[r²SCAN] amorphous In-Zn oxide (In:Zn = 5:1), O atom (bonded to 4 In; 3.04 Å from the defect) at an O vacancy (charge +2; the missing O was bonded to 3 In; nearest metals In at 1.9 Å, In at 2.1 Å, In at 3.0 Å, In at 3.6 Å and In at 3.7 Å) (remark: not checked against measurements; a learned potential made the glass; includes a lasting rearrangement of the glass; without the cell's charged background, about 0.2 eV higher per unit of positive charge; with the core hole its sign may differ): initial-state O 1s binding energy relative to the average for oxygen in the defect-free film = 0.12 eV, ΔEB(O 1s, initial state) with respect to the same site in the defect-free cell = -0.08 eV
[r²SCAN] amorphous In-Ga-Zn oxide (In:Ga:Zn = 2:1:2), O atom (bonded to 3 In and 1 Zn; to 2 In and 1 Zn without the defect; 3.62 Å from the defect) at interstitial H (charge -1; as a hydroxyl; nearest metals In at 2.6 Å, In at 2.7 Å, Ga at 2.7 Å, In at 2.8 Å and In at 3.0 Å) (remark: not checked against measurements; a learned potential made the glass; it may ionize in a larger cell; metals trap two of the electrons, and in HSE06 such forms are almost never as stable as charge +1; includes a lasting rearrangement of the glass; without the cell's charged background, about 0.2 eV higher per unit of positive charge; with the core hole its sign may differ): initial-state O 1s binding energy relative to the average for oxygen in the defect-free film = -0.10 eV, ΔEB(O 1s, initial state) with respect to the same site in the defect-free cell = 0.09 eV
[r²SCAN] amorphous In-Ga-Zn oxide (In:Ga:Zn = 5:1:6), O atom (bonded to 2 In and 2 Zn; 3.60 Å from the defect) at interstitial H (charge +1; as a hydroxyl; nearest metals Ga at 2.6 Å, In at 2.7 Å, In at 2.8 Å, In at 2.9 Å and Zn at 3.3 Å) (remark: not checked against measurements; a learned potential made the glass; without the cell's charged background, about 0.2 eV higher per unit of positive charge; with the core hole its sign may differ): initial-state O 1s binding energy relative to the average for oxygen in the defect-free film = 0.05 eV, ΔEB(O 1s, initial state) with respect to the same site in the defect-free cell = 0.06 eV
[r²SCAN] low-density a-InGaZnO4 (ρ = 5.24 g/cm³), O atom (neighbours Ga at 1.84 Å (which has 4 O), Ga at 1.97 Å (5 O), Zn at 2.03 Å (5 O), In at 2.64 Å (5 O); 2.25 Å from the defect) at an O vacancy (charge +2; the missing O was bonded to 1 In and 2 Ga; nearest metals Ga at 2.0 Å, In at 2.6 Å, Zn at 2.8 Å, Ga at 2.8 Å and Ga at 3.2 Å) (remark: not checked against measurements; a learned potential made the glass; includes a lasting rearrangement of the glass; without the cell's charged background, about 0.2 eV higher per unit of positive charge; with the core hole its sign may differ): initial-state O 1s binding energy relative to the average for oxygen in the defect-free film = -0.16 eV, ΔEB(O 1s, initial state) with respect to the same site in the defect-free cell = 0.34 eV
[r²SCAN] amorphous In-Ga mixed oxide with a molar In-to-Ga ratio of 1:5, O atom (bonded to 3 Ga; 3.48 Å from the defect) (the lower in shift of 2 such) at an O vacancy (charge +2; the missing O was bonded to 3 Ga; nearest metals Ga at 2.2 Å, Ga at 2.6 Å, Ga at 2.9 Å, Ga at 3.1 Å and Ga at 3.1 Å) (remark: not checked against measurements; a learned potential made the glass; without the cell's charged background, about 0.2 eV higher per unit of positive charge; with the core hole its sign may differ): initial-state O 1s binding energy relative to the average for oxygen in the defect-free film = 0.45 eV, ΔEB(O 1s, initial state) with respect to the same site in the defect-free cell = 0.13 eV
[r²SCAN] amorphous In-Ga mixed oxide with a molar In-to-Ga ratio of 1:2, O atom (bonded to 2 In and 1 Ga; 3.93 Å from the defect) at interstitial H (charge +1; as a hydroxyl; nearest metals Ga at 2.3 Å, In at 2.7 Å, Ga at 3.1 Å, In at 3.3 Å and Ga at 3.3 Å) (remark: not checked against measurements; a learned potential made the glass; without the cell's charged background, about 0.2 eV higher per unit of positive charge; with the core hole its sign may differ): initial-state O 1s binding energy relative to the average for oxygen in the defect-free film = 0.15 eV, ΔEB(O 1s, initial state) with respect to the same site in the defect-free cell = 0.44 eV
[r²SCAN] amorphous phase of In-Ga-Zn-O with 3:1:1 cation stoichiometry, O atom (neighbours In at 2.08 Å (which has 5 O), In at 2.20 Å (6 O), In at 2.22 Å (5 O), In at 2.34 Å (5 O); 2.47 Å from the defect) at an O vacancy (charge +2; the missing O was bonded to 3 In and 1 Zn; nearest metals In at 2.2 Å, In at 2.4 Å, Zn at 2.7 Å, In at 2.7 Å and Zn at 2.9 Å) (remark: not checked against measurements; a learned potential made the glass; without the cell's charged background, about 0.2 eV higher per unit of positive charge; with the core hole its sign may differ): initial-state O 1s binding energy relative to the average for oxygen in the defect-free film = 0.79 eV, ΔEB(O 1s, initial state) with respect to the same site in the defect-free cell = 0.49 eV
[r²SCAN] amorphous form of Ga2O3, O atom (bonded to 3 Ga; 3.62 Å from the defect) at interstitial H (charge -1; as a hydroxyl; nearest metals Ga at 2.4 Å, Ga at 2.5 Å, Ga at 2.7 Å, Ga at 3.3 Å and Ga at 3.3 Å) (remark: not checked against measurements; a learned potential made the glass; metals trap two of the electrons; includes a lasting rearrangement of the glass; without the cell's charged background, about 0.2 eV higher per unit of positive charge; with the core hole its sign may differ): initial-state O 1s binding energy relative to the average for oxygen in the defect-free film = -0.24 eV, ΔEB(O 1s, initial state) with respect to the same site in the defect-free cell = -0.68 eV